Simulation summary

tetragonal YGaN2 (P-4m2); DFT (PBE); lowest ω_opt(Γ) (< 0 if imaginary) 160.7 cm-1
trigonal AlBNP (P3m1); DFT (PBEsol); lowest ω_opt(Γ) (< 0 if imaginary) 178.0 cm-1; orientation-averaged phonon thermal conductivity at 300 K 196.6 W/m·K; κL perpendicular to c at 300 K 231.5 W/m·K; c-axis κ_lat at 300 K 126.8 W/m·K; direction-averaged lattice contribution to the thermal conductivity at 300 K with every element isotopically pure 201.1 W/m·K